With Stillinger-Weber (force field), we obtain for the CdZnSeTe(11-20) surface in R3m, rhombohedral (8.8 Å thick layer) a surface formation energy of 0.7 J m-2. With rev-vdW-DF2, we obtain for the (11-20) surface of CdGeO3 in R-3c (5.3 Å film) (remark: doubtful: it includes the strain energy of another functional's geometry) a surface formation energy of 0.8 J m-2. Experiment gives Fe (phase not stated) a mean surface energy of 1.95 J/m² (crystal-vapour). Calculations on a (111) slab of Fe (elemental iron) in Fm-3m, cubic (3.9 Å thick layer) with MEAM (force field) yield a surface formation energy of 2.1 J m-2. With LDA, we obtain for the YSc2InN4(100) surface in I-4m2, tetragonal (4.6 Å thick layer) (remark: doubtful: it includes the strain energy of another functional's geometry) a surface formation energy of 1.2 J m-2. Calculations on the ordered Zr0.5Ti0.5N(11-20) surface in R-3m, rhombohedral (6.3 Å thick layer) with PBE yield a surface formation energy of 2.5 J m-2. With PBE, we obtain for the rock salt indium mononitride(001) surface (11.8 Å thick layer) a surface formation energy of 0.7 J m-2. Calculations on the InSc2BN4(010) surface in Cm, monoclinic (5.2 Å thick layer) with PBE (remark: doubtful: it includes the strain energy of another functional's geometry) yield a surface formation energy of 0.9 J m-2. Calculations on the Sn4As3(10-11) surface in R-3m, rhombohedral (3.6 Å thick layer) with PBE yield a surface formation energy of 0.5 J m-2. With PET-OMAD-S (machine-learned potential), we obtain for the (0001) surface of β-Ge3N4 in P63/m (7.7 Å film) a surface formation energy of 2.1 J m-2. Calculations on the γ-TiCu(100) surface in P4/nmm, tetragonal (9.2 Å thick layer) with EAM (force field) yield a surface formation energy of 1.7 J m-2. With PBEsol, we obtain for the vacancy-ordered double perovskite dicesium tin hexaiodide(111) surface (6.7 Å thick layer) a surface formation energy of 0.1 J m-2. Calculations on a (010) slab of TiSi (titanium monosilicide) in Cmmm, orthorhombic (12.6 Å thick layer) with PET-OMat-S (machine-learned potential) yield a surface formation energy of 1.0 J m-2. With PBEsol, we obtain for a (001) slab of naquite (iron monosilicide) (4.4 Å thick layer) (remark: doubtful) a surface formation energy of 2.7 J m-2. With CHGNet 0.3.0 (machine-learned potential), we obtain for the (010) surface of HfZrO4 in Pmmn (3.6 Å film) a surface formation energy of 0.7 J m-2. Calculations on a (111) slab of NiSi2 (nickel disilicide) in Fm-3m, cubic (12.4 Å thick layer) with PBE (remark: doubtful: it includes the strain energy of another functional's geometry) yield a surface formation energy of 1.0 J m-2. With PET-MAD-S 1.6+D3(BJ) (machine-learned potential), we obtain for the Y2Sc2InN5(100) surface in C2/m, monoclinic (19.1 Å thick layer) a surface formation energy of 3.5 J m-2.